At the PET-OMat-S (machine-learned potential) level, Ge substituting for In (site 4 of 5) in In7GaP6Sb2 [Cm] (1 in 14) shows a substitution energy of 0.69 eV. At the PET-OMAD-S (machine-learned potential) level, strontium replacing potassium in cubic Hf1 K2 O6 Ta1 [Fm-3m] (1-in-8 replacement) shows a substitution energy of -4.84 eV. At the rev-vdW-DF2 level, rhenium replacing niobium in hexagonal Nb1 S4 W1 [P-6m2] (1-in-4 replacement) shows a substitution energy of 0.64 eV. According to r²SCAN+rVV10, copper replacing chromium in tetragonal Cr1 Mo1 Nb6 [I4/mmm] (1-in-4 replacement) has a substitution energy of -0.16 eV.